Simulation summary

[PBEsol ΔSCF on r2SCAN geometries] CuAu-I ordered InGaAs₂ (space group P-4m2, no. 115), Te-Zn pair (TeAs–ZnGa), In and Ga in alternate (001) planes (the real alloy is mostly random), charge 0, atom: Te with 1 Ga at 2.69 Å, 1 Zn at 2.74 Å and 2 In at 2.82 to 2.83 Å, part of the defect (remark: such values missed their lab check, which had only other elements; one k-point can split like atoms by about 0.3 eV): Te 3d core-level binding energy shift relative to substitutional Te on the As site in charge state +1 = -0.36 eV
[PBEsol ΔSCF on r2SCAN geometries] zinc-blende CdTe, Zr substituting for Cd (ZrCd), charge +2, atom: Te with 1 Zr at 2.78 Å and 3 Cd at 2.98 Å, 2.8 Å from the defect (remark: such values missed their lab check, which had only other elements): Te 3d core-level binding energy shift from the defect-free crystal = 0.69 eV
[PBEsol ΔSCF on r2SCAN geometries] zinc-blende GaAs (space group F-43m), N on As's site next to Te on As's site, charge +1, atom: Te with 4 Ga at 2.67 to 2.74 Å, part of the defect (remark: such values missed their lab check, which had only other elements; one k-point can split like atoms by about 0.3 eV): Te 3d core-level binding energy shift relative to substitutional Te on the As site in charge state +1 = -0.05 eV